First-principles data

| compound | space group | system | method | remark | result |
|---|---|---|---|---|---|
| CrCoN2 | P6_3mc | - | PET-OMat-S (machine-learned potential) | without LO-TO splitting | highest-frequency Γ mode without LO–TO splitting 819 cm-1 |
| CaNiCu4 | P-6m2 | - | r2SCAN+rVV10 | - | ΔEf -0.1 eV/atom |
| Pb2Ni2BaO7 | I4/mmm | - | HSE | not the ground state; doubtful | calculated bandgap 0.8 eV |
| Sr2Fe2OS2Cl2 | I4/mmm | +1% uniaxial strain along [001] | r²SCAN | - | mean lateral strain ε_lat -0.159 % |
| Al3PO7 | R3m | - | SevenNet-0 (machine-learned potential) | - | ΔEf -2.8 eV/atom |
| Pt3La | Pm-3m | - | SG4 | - | density of states within about 0.2 eV of the Fermi energy 0.639 states/eV per atom |
| V5Ru | Cmmm | - | GGA-PBEsol | - | density of states within about 0.2 eV of the Fermi energy 0.952 states/eV per atom |
| VNa2KO4 | I-42m | at a pressure of 7.5 GPa | GGA-PBEsol | - | calculated bandgap 3.9 eV |
| ZrSrN2 | P4/nmm | - | evGW0@r2SCAN | - | calculated bandgap 2.4 eV |
| PtK2P2 | Cmcm | - | SCAN | doubtful | conduction-band effective mass 0.82 m0 |
| SnGeSc2S5 | R3m | - | optB88-vdW | - | density of states within about 0.2 eV of the Fermi energy 0.190 states/eV per atom |
| anti-La2O3-type Mg3Sb2 | - | - | B3LYP | - | calculated minimum vertical band gap 2.255 eV |